Computed values

We ran PBEsol at r2SCAN's lattice on $\mathrm{O_{i}}$ in IGZO (space group #10) (Ga and Zn ordered in rows, charge -2, C1 symmetry, atom: the defect's O, with 1 Ga and 3 Zn as neighbours) (remark: the defect has a further local mode, which wasn't calculated; may depend on the cell's size and k-points) and found that its Einstein wavenumber ν̃_E in the stiffest direction with the remaining atoms held fixed is 574 cm^-1.